compound, space group, system, method, remark, result
monoclinic CdClI, No. 11, "2D form, layer count 3", PET-OMAD-S+D3(BJ) (machine-learned potential), -, cleaving energy 0.3 J/m2
α-Ti3C2Si, -, "Cr_Ti defect (3-fold site), 1/24 substitution", HSE06, -, electronic density of states near the Fermi level (within about 0.4 eV) 0.273 states/eV per atom
cubic ZrPdNiSn, No. 216, "(110) slab, 4.5-Å-thick slab", r2SCAN, -, mean distance to the closest neighbouring atom 2.583 Å; height difference between the highest and lowest nuclei in the film 2.538 Å; minimum distance between any two atoms 2.524 Å
orthorhombic Ba3SrSeTe3, No. 38, -, HSE06, -, calculated electronic band gap 2.4 eV
monoclinic BaCa2Al, No. 11, -, r2SCAN, -, unit-cell edge length a 5.347 Å; b lattice parameter 9.144 Å; c 7.107 Å; D_calc 2.521 g/cm^3; mean distance to the closest neighbouring atom 3.322 Å; Al–neighbour distance averaged over the 9 closest atoms 3.475 Å
alpha-cristobalite GeO2, P41212, "(001) surface, 7.2 Å film", PBEsol, -, ionization potential (IP) 8.1 eV
rhombohedral Sc8As3PSe4, No. 166, "B_Se defect (site 1 of 2), 1/8 substitution", HISS, -, electronic density of states near the Fermi level (within about 0.4 eV) 0.234 states/eV per atom
rhombohedral GeBi2Te4, No. 166, "Co_Bi defect, 1/8 substitution", vdW-DF-C09, doubtful: it includes the strain energy of another functional's geometry, substitutional energy 2.1 eV
hexagonal MgNi, No. 194, "(10-10) slab, 8.6-Å-thick slab", r2SCAN, -, electronic density of states near the Fermi level (within about 0.2 eV) 0.633 states/eV per atom
CsLuTe2, R-3m, "(11-20) surface, 4.4 Å film", r2SCAN+SOC, -, ionization potential (IP) 4.9 eV
Ti3WNi2, P4/mmm, "(110) surface, 6.6 Å film", r2SCAN, -, calculated electronic band gap 0.0 eV
KRhSe2, R-3m, "Ba substituting for K, 14.3% Ba", r2SCAN, -, unit-cell edge length a 3.897 Å; c 20.95 Å; average distance from the dopant site to its 6 nearest neighbors 3.220 Å; relative change in mean atomic volume 0.311 %